Calculated properties

Within transition-state theory on HSE06-D3(BJ)//r²SCAN+rVV10, the reaction O-H* + LaCp3 → O-La(C5H5)2* + CpH (LaCp3 = tris(cyclopentadienyl)lanthanum) on amorphous HfO2 with 6.7 OH per nm² (1.19 nm² cell, gas at 10 Pa) (remark: r2SCAN+rVV10 missed its lab check on sticking probabilities; one patch of a glass that a learned potential made) is found to have a log10 of the net rate per site in s⁻¹, ignoring competing reactions (150 °C) of 4.1, a log10 of the net rate per site in s⁻¹, ignoring competing reactions (250 °C) of 4.1, a log10 of the net rate per site in s⁻¹, ignoring competing reactions (350 °C) of 4.1 and a log10 of the net rate per site in s⁻¹, ignoring competing reactions (450 °C) of 4.0.

Within transition-state theory on rev-vdW-DF2//r²SCAN+rVV10, the reaction [C2H5O]* + Mo(cht)(CO)3 → [C2H5O]Mo(cht)(CO)2* + CO (Mo(cht)(CO)3 = tricarbonyl(cycloheptatriene)molybdenum) at a full inhibitor layer of ethanol (bound by EtOH → C2H5O* + ½ H2; 6.7 per nm²), less one molecule per cell, on W(110) (clean surface) (10 Pa gas pressure, 1.48 nm² cell) (remark: not checked against measurements; a spectator ligand has slipped on or left its metal; from a constrained structure, not a true saddle; other bonds change too; the reference layer relaxed to a lower form; the separated products may be too high; the top is only an upper limit; the top may be a constrained point on the way into the layer; with estimated vibrations) is found to have a log10 of the net rate per site in s⁻¹, ignoring competing reactions (150 °C) of -21.2, a log10 of the net rate per site in s⁻¹, ignoring competing reactions (250 °C) of -18.1 and a log10 of the net rate per site in s⁻¹, ignoring competing reactions (350 °C) of -15.9.

Within transition-state theory on rev-vdW-DF2//r²SCAN+rVV10, the reaction O-H* + RuCp2 → O-Ru(C5H5)* + CpH (RuCp2 = bis(cyclopentadienyl)ruthenium) on α-cristobalite SiO2(101) with 4.9 single silanols per nm² (1.63 nm² cell, gas at 10 Pa) (remark: this method missed its lab check on sticking probabilities; the product can fall back, so it assumes a further step that takes 1 s) is found to have a log10 of the net rate per site in s⁻¹, ignoring competing reactions (150 °C) of -19.3, a log10 of the net rate per site in s⁻¹, ignoring competing reactions (250 °C) of -15.3, a log10 of the net rate per site in s⁻¹, ignoring competing reactions (350 °C) of -12.0 and a log10 of the net rate per site in s⁻¹, ignoring competing reactions (450 °C) of -9.7.